* Sn2BaAs2 (No. 166), temperature: 600, doping: 20: r²SCAN n-type conductivity mass at 600 K and a doping level of 10²⁰ cm⁻³ 0.33 m_e, complexity factor N_v*K* at an electron doping level of 10²⁰ cm⁻³ and T = 600 K 2.7, n-type PF_max (best axis, 600 K, τ = 10 fs) 29.3 μW/(cm K²), n-type PF_best/PF_worst at 600 K and the optimal doping for the best axis 2.0, N_v*K* for holes (p = 10²⁰ cm⁻³, T = 600 K) 2.2, ratio of the maximum p-type power factor along the best axis to the worst-axis power factor at the same carrier concentration and 600 K 1.8
* CdHg2Br6 (No. 21): rev-vdW-DF2 ΔH_f -0.53 eV per atom
* MgPtSi (Pnma): r²SCAN, from the optical spectrum free-carrier plasma energy 5.15 eV
* CsBr2F (No. 123): rev-vdW-DF2 cell volume per atom 32.8 Å³ per atom
* Ni2NbMgSb2 (No. 115): PBEsol 300 K nanowire resistivity for a square cross section 8 nm on a side 67.3 μΩ-cm
* YSbBr6 (R3): DD-RSH-CAM with spin-orbit coupling theoretical VBM–CBM gap 4.58 eV
* CrSBr (No. 59): r²SCAN+rVV10 m_h* along the heaviest direction 2.39 m_e, energy separation to the next band at the valence band maximum 0.50 eV, minimum interband spacing to the next-higher band over near-edge electron states 0.00 eV, minimum splitting between the top two valence bands near the VBM 0.33 eV
* Ga2MgAs2S4 (No. 164), temperature: 300: r²SCAN+rVV10 largest principal value of the lattice thermal conductivity tensor at room temperature from r²SCAN with van der Waals interactions 27.6 W/m·K, Tr(κ_L)/3 of the isotopically pure material at room temperature (BTE, r2SCAN functional) 19.01 W/m·K, proportion of heat-carrying phonon scattering due to four-phonon interactions in an r2SCAN BTE calculation at room temperature 12 %, κ-weighted median phonon MFP (r2SCAN, BTE, 300 K) 77.8 nm, r2SCAN phonon thermal conductivity in the a direction at room temperature from Boltzmann transport theory 27.57 W/m·K, component of the lattice thermal conductivity tensor along b at room temperature (DFT-r2SCAN, BTE) 27.57 W/m·K
* Rb2TeS4 (C2/m): HSE06 with spin-orbit coupling HSE06 direct–fundamental gap difference including SOC 0.13 eV, HSE06 band gap reduction due to spin-orbit coupling 0.05 eV
* BiSb3O6 (No. 2): r²SCAN+rVV10 (remark: without LO-TO splitting) top zone-centre optical mode 681 1/cm
* LuRh6Ge4 (P-6m2): r²SCAN spectrally averaged (700–1350 nm) volume-normalised absorption of a small nanosphere in water 4.5 μm² per μm³, spectrally averaged (400–700 nm) volume-normalised absorption of a small nanosphere in water 14.3 μm² per μm³
* CuBeP (P4/nmm): r²SCAN ΔH_f -0.22 eV per atom
* Ni3Ga4Al3 (Im-3m): r²SCAN density ρ 6.20 g/cc, cohesive energy 3.98 eV per atom, DOS at the Fermi level 0.247 per eV per atom
* GeSb2Se4 (No. 166): HSE06 theoretical direct band gap 0.41 eV
* WMn3O6 (No. 146): r²SCAN+U net spin moment 0.50 μ_B/atom
* ordered W0.5Mo0.5Te2 (No. 51): HSE06 theoretical VBM–CBM gap 1.26 eV